First-principles data

Pt2GeSi (Pmn21) was studied in DFT-PBE, where its energy of formation equals -0.56 eV/atom.

Within DFT-r2SCAN, MgCo6Si4Ge2 (P3m1, #156) is found to have an energy of formation of -0.26 eV/atom.

An isolated sheet of InGaSe2 (Cm, #8) (1 ML) was studied in PBE+D3(BJ), where its energy of formation equals -0.45 eV/atom.

Within DFT-PBEsol, wurtzite SiGe (P63mc) is found to have an energy of formation of 0.03 eV/atom.

Within DFT-PBEsol, KNaLi6Pb2O8 (P1, #1) is found to have an energy of formation of -1.56 eV/atom.

Within DFT (LDA), Al2PAs (P3m1, #156) (remark: doubtful: it includes the strain energy of another functional's geometry) is found to have an energy of formation of -0.54 eV/atom.

Within DFT-PBEsol, HfTiV2O8 (Immm, #71) is found to have an energy of formation of -2.86 eV/atom.

In3PAs2 (C2) was studied in DFT (LDA), where its energy of formation equals -0.21 eV/atom.